According to PBEsol, Mn3Fe3Ni4 in P4/mmm, No. 123 (ε_[110] = +3.6%, uniaxial) (remark: doubtful) has a total magnetic moment per atom of 1.0 μB per atom.

According to PBE, Mg3Mn18Sn7 in R3 has a total magnetic moment per atom of 0.8 μB per atom.

At the PBEsol level, VTeF2 in P4/mmm, No. 123 (remark: not the ground state) shows a total magnetic moment per atom of 0.3 μB per atom.

According to PBEsol, Fe2CoNi in Cm, No. 8 (external pressure of 5 GPa) has a total magnetic moment per atom of 1.8 μB per atom.

At the PBEsol level, Hf2TiVO8 in C2/m, No. 12 shows a total magnetic moment per atom of 0.1 μB per atom.

According to PBE+U, Na4Tl2Fe3O6 in C2/c, No. 15 has a total magnetic moment per atom of 0.0 μB per atom.

At the rSCAN level, Mn6InSnC2 in P4/mmm, No. 123 shows a total magnetic moment per atom of 1.7 μB per atom.

According to r²SCAN, ZrFe6Si6 in Cmmm, No. 65 has a total magnetic moment per atom of 0.0 μB per atom.